| crystal | space group | case | method | remark | result |
|---|---|---|---|---|---|
| a-In–Ga–Zn–O with cation ratio In:Ga:Zn = 3:1:1 | - | In atom (bonded to 5 O; 3.46 Å from the defect) at interstitial H (charge +1; as a hydroxyl; nearest metals In at 2.6 Å, Ga at 2.7 Å, In at 2.7 Å, In at 2.8 Å and In at 2.8 Å) | LAK on r²SCAN geometries | such values missed their lab check, which had only other elements; a learned potential made the glass | nuclear quadrupole interaction constant C_Q(¹¹⁵In) -173 MHz |
| cubic gallium phosphide | F-43m, cubic | screw-oriented perfect dislocation, Burgers vector 1/2⟨110⟩, line along ⟨110⟩, core structure: shuffle set, in the middle of a six-membered ring, dipole array with cores 19 Å apart | r2SCAN meta-GGA | this method missed its lab check; the lowest core is split in two, so its energy depends on the cell | core energy relative to the lowest-energy core structure in r2SCAN 0.087 eV/Å |
| prereaction complex for gas-phase formation of Ta(NH2)3I2 and HI from Ta(NH2)2I3 and NH3 by protonolysis | - | multiplicity: singlet | PBE0-D3(BJ)//ωB97X-D3(BJ) | not checked against measurements | enthalpy at 298 K with respect to the infinitely separated reactants -105.0 kJ mol⁻¹ |
| CH3NC(CH3)N(ads) → CH3CNCH3(ads) + N(ads) on NiSi(010) (Ni/Si termination, b < a < c) | - | - | harmonic transition-state theory on rev-vdW-DF2 | this method missed its lab check on barriers | base-10 logarithm of the forward reaction rate constant in s⁻¹ at 200 °C 2.4; base-10 logarithm of the forward reaction rate constant in s⁻¹ at 300 °C 4.2; base-10 logarithm of the forward reaction rate constant in s⁻¹ at 400 °C 5.4; log10 of the reverse rate constant in s⁻¹ at 300 °C, per site at unit coverages -0.2 |
| tetragonal polymorph of ZrO2 (P42/nmc) with 6.25% of its cation sites taken by Mg and 6.25% by Mo | - | zero stress, one Zr28Mg2Mo2O64 special quasirandom structure (SQS) | HSE06 on r²SCAN+rVV10 geometries | not checked against measurements | highest occupied level relative to that of the polar Pca2_1 phase, aligned at the anions -0.13 eV; ΔE_CBM vs polar Pca21 phase (anion alignment) 0.18 eV |
| GaN (space group P63mc) doped with 2.7×10²¹ cm⁻³ In (6.25% of the Ga sublattice) | - | periodic charge-neutral doping, pristine r2SCAN lattice constants, SOC not included | HSE06 on r²SCAN geometries | not checked against measurements | host-band free-carrier count per dopant 0.00; calculated band gap E_g of the undoped host 3.199 eV; calculated gap between occupied and unoccupied bands of the doped supercell at the sampled k-points 3.058 eV |
| α-quartz silica | - | defect pair of a sodium interstitial defect and an aluminum dopant on a silicon site, charge -1, spin 1/2, about C1 symmetry, nucleus: O with 2 Si at 1.60 to 1.61 Å, 3.83 Å from the atom with the most spin | PBEsol on HSE06 geometries | this charge is never the stable one | isotropic part of the ¹⁷O hyperfine tensor -16.5 MHz; ¹⁷O anisotropic hfi parameter (A∥ − a)/2 -0.72 MHz; eQV_zz/h at the ¹⁷O nucleus -5.09 MHz; Voronoi spin population of the atom 0.028 electrons |
| (0001) surface of β-Si3N4 with OH and NH coverages of 6.0 and 6.0 nm⁻² | - | Ga atom (bonded to 3 C, and to O of the surface) of intact adsorbed GaMe3, surface coverage 0.67 nm⁻² | r²SCAN ΔSCF on r²SCAN+rVV10 geometries | its lab check passed, but had no case like this; the surface is metastable, as it has a lower form; its calibration, in a metal, may not carry over | Ga 2p3/2 BE (vs. E_vac of the adsorbate-free surface, one-point calibration to experiment) 1121.99 eV |
| gallium antimonide | - | nickel dopant on a gallium site, overall spin moment 2 μB when the defect charge is -1, 1 μB when it is -2 | DD-r²SCAN | such values missed their lab check | E_opt (vertical), electron photoionization to the conduction band from charge -2 0.12 eV; classical (Franck-Condon) emission energy for radiative hole capture at charge -2 0.58 eV |
| fluorinated alpha-Al2O3(0001), 10.2 F/nm² | - | ligand transfer F* + NbCl5 → Cl* + NbFCl4, which hands Cl to a top Al atom (originally bonded to 2 O and 2 F), 1.37 nm² surface cell | HSE06-D3(BJ)//r²SCAN+rVV10 | not checked against measurements; the starting site has a lower form | initial-state adsorption energy E_ads (negative values indicate binding) -1.40 eV; energy of reaction between the separated reactants and the separated products -0.06 eV; reaction energy from the separated reactants to the adsorbed products, before desorption -1.34 eV; E_des(product) 1.28 eV |
| the gas-phase protolysis WOF2I2 + HI → WOFI3 + HF | - | - | CCSD(T)//ωB97X-D3(BJ) | the same calculation in ωB97M-V missed its lab check on activation energies; its basis overbinds saddles with such heavy atoms, so the barrier is probably too low | enthalpic barrier at 298 K from infinitely separated reactants along the singlet reaction path 56.2 kJ mol⁻¹ |
| Ru(0001) with one fcc-bound H atom per top-layer Ru atom | - | surface Ru atom (bonded to H and 12 Ru; 2.1 Å below the adsorbate-free surface's top heavy atom; one of 3 alike) beside intact adsorbed SiH3(NMe2), surface coverage 0.99 nm⁻² | PBEsol ΔSCF on r²SCAN+rVV10 geometries | its lab check passed, but had no case like this | Ru 3d5/2 core-level binding energy relative to E_F (calibrated against one experimental peak) 280.04 eV; Ru 3d5/2 BE shift from the substrate signal 0.05 eV |
| aluminum nitride | - | defect pair of an aluminum monovacancy and a zirconium dopant on an aluminum site, charge +1, spin 3/2, about Cs symmetry, nucleus: Al with 4 N at 1.87 to 1.88 Å, 1.87 Å from the atom with the most spin, mean of 2 alike | PBEsol on HSE06 geometries | the ground state is unsure; the sign means little, as η is near 1 | ²⁷Al C_Q -2.60 MHz |
| CH3CO on η2-CuAl(001) with mixed Al/Cu termination (cell axes ordered b < c < a) | - | - | RPBE//rev-vdW-DF2 | the same calculation in rev-vdW-DF2 missed its lab check | E_form (ref. CH4(g), H2O(g), H2(g)) 2.03 eV |
| hydroxylated β-Ga2O3(010) with 5.8 terminal and 5.8 bridging OH per nm² | - | etch step *Ga + *OH + HF(g) + NH3(g) → *Ga-F + H2O(g) + NH3(g) (HF turning OH into H2O, with NH3 as the proton's relay), 1.37 nm² surface cell | RPBE//r²SCAN+rVV10 | not checked against measurements; a better way to the gas may need less | combined desorption energy of the two volatile products 1.03 eV |
| the aqueous cleavage of the B-O bond of [BF3-OSiH3]⁻ (a cluster model of borosilicate glass) by acid hydrolysis with H3O⁺ | - | 3 further explicit waters, etchant at 1 mol/L, direct path with no adduct | ωB97M-V/C-PCM//B3LYP-D4 | this method missed its lab check | reactant-complex free energy at 25 °C, referenced to the free reactants 15.0 kJ mol⁻¹; Gibbs energy of the transition state relative to the separated reactants (B-O forming, B-O breaking and H transfer, 25 °C) 86.1 kJ mol⁻¹; ΔG of the product complex vs. separated reactants (25 °C) 17.3 kJ mol⁻¹ |
| a shorted capacitor of polar (Pca21) Hf0.5Zr0.5O2 (001) between Ti-ended TiN(111) electrodes | - | 8 cation planes thick, ordered alloy, rock-salt TiN strained to fit the film, single domain, polarization counted from cubic fluorite, with Ga in place of all the outermost cations and 1/2 O removed for each outermost cation at its top interface, polarized away from the top interface, planes counted from the interface that the polarization points away from | r²SCAN+rVV10 | not checked against measurements; an interface reacted; the film became distorted at an interface | polar cation–anion off-centring along the film normal in cation layer 2 0.28 Å; polar cation–anion off-centring along the film normal in cation layer 3 0.18 Å; polar cation–anion off-centring along the film normal in cation layer 4 0.20 Å; polar cation–anion off-centring along the film normal in cation layer 5 0.20 Å; polar cation–anion off-centring along the film normal in cation layer 6 0.21 Å; polar cation–anion off-centring along the film normal in cation layer 7 0.13 Å |
| initially clean buckled-dimer Si(100)-p(2×2) with 13.5 F atoms added per nm² | - | one impact of a neutral 5 eV F atom, perpendicular incidence, aimed 0.1 Å off the highest Si atom, path 1.30 Å from F (0.8 Å above the top) and 1.50 Å from F (0.6 Å above the top), substrate at 0 K, depths from the host's highest atom, positive downward, negative above | r²SCAN molecular dynamics | the total energy wasn't well conserved; one trajectory, not a mean | ΔE_pot at 58.6 fs 1.89 eV; ΔE_pot at 84.7 fs 1.23 eV; ΔE_pot at 108.1 fs -0.40 eV; ΔE_pot at 142 fs 1.21 eV; ΔE_pot at 198.2 fs 0.26 eV; ΔE_pot at 223.9 fs 0.91 eV |
| indium zinc oxide (amorphous, 1 In per 3 Zn) | - | O atom (bonded to 2 In and 1 Zn; to 3 In and 1 Zn without the defect; 2.62 Å from the defect) at an O vacancy holding one H (charge -1; as H on metal; the missing O was bonded to 3 In and 1 Zn; nearest metals Zn at 1.8 Å, In at 1.9 Å, Zn at 2.0 Å, In at 2.8 Å and In at 3.7 Å) | r2SCAN meta-GGA | not checked against measurements; a learned potential made the glass; it may ionize in a larger cell; metals trap two of the electrons, and in HSE06 such forms are almost never as stable as charge +1; includes a lasting rearrangement of the glass; without the cell's charged background, about 0.2 eV higher per unit of positive charge; with the core hole its sign may differ | O 1s BE shift (initial state only) vs. mean O BE of the defect-free film -0.31 eV; initial-state oxygen 1s core-electron binding energy minus that of the same atom without the defect -0.40 eV |
| ZnO (space group P63mc) doped with 2.6×10²¹ cm⁻³ Ti (6.25% of the Zn sublattice) | - | q = 0 dopants in a periodic supercell, undoped-host r2SCAN lattice parameters, site symmetry C_s, scalar-relativistic | r2SCAN meta-GGA | not checked against measurements; another form is close in energy, and other methods may prefer it | Fermi level position above the CBM 1.687 eV |
| 7-cation-layer free-standing (100) slab of NaCl-type MgO (Fm-3m) | - | 3×3 lateral cell (79 Å²), no adsorbates, 1 substitutional Ba at Mg sites, dopants in cation layer 1 from the surface | r²SCAN+rVV10 | not checked against measurements | average ECN of Ba 4.0; mean barium bond length ⟨d⟩ 2.505 Å; avg. Ba partial charge (Bader) 1.49 e; average change in bond vectors far from the dopants 0.00 Å |
| rhombohedral Bi2Se3 | R-3m | Zr on Bi's site | DD-RSH-CAM | - | r_min(Zr–Se), charge state q = +1 2.68 Å; Zr off-site displacement, q = +1 0.18 Å |
| gas-phase reaction LaCp2(NHtBu) → LaCp2 + NHtBu | - | - | a collision-limit estimate on r²SCAN-D4//PBE0-D3(BJ) | not checked against measurements | log10 of an upper bound on the high-pressure rate constant in s⁻¹ at 200 °C -17.6; log10 of an upper bound on the high-pressure rate constant in s⁻¹ at 300 °C -10.9; log10 of an upper bound on the high-pressure rate constant in s⁻¹ at 400 °C -6.2 |
| orthorhombic lead zirconate | - | lithium interstitial defect | DD-RSH-CAM | - | r_min(Li–O), charge state q = +1 1.97 Å |